First-principles data

At the r²SCAN level, Ga1 Mg2 Rh5 Si2 [P4/mbm] shows a plasma energy of 3.19 eV, a root mean square (RMS) electron velocity on the Fermi surface of 4.33 ×10⁵ m/s, a resistivity–mean free path product (ρλ) of 23.6 ×10⁻¹⁶ Ω m², a minimum unscreened plasma frequency of 2.08 eV, an ωp,max of 4.68 eV and a product of resistivity and electron mean free path along the most favourable axis of 11.4 ×10⁻¹⁶ Ω m².